Within CCSD(T)//ωB97X-D3(BJ), the gas-phase dissociative electron attachment e⁻ + NMe2Pr → nPr + NMe2⁻ (parent molecule: N,N-dimethylpropylamine) (remark: not checked against measurements) is found to have a thermodynamic energy threshold E_thr at 0 K of 2.82 eV.

the gas-phase dissociative electron attachment e⁻ + Bi(vinyl)2 → Bi(vinyl) + C2H3⁻ was studied in B2GP-PLYP-D3(BJ)//ωB97X-D3(BJ) (remark: not checked against measurements), where its thermodynamic energy threshold E_thr at 0 K equals 1.59 eV.